With r2SCAN+rVV10, we obtain for Ta5O8 (P4/m) a shear modulus G of 83 GPa and an elastic modulus (E) of 220 GPa.

Calculations on the strontium niobium oxide Sr3Nb2O7 (I4/mmm) with r2SCAN+rVV10 yield a shear modulus G of 79 GPa and an elastic modulus (E) of 205 GPa.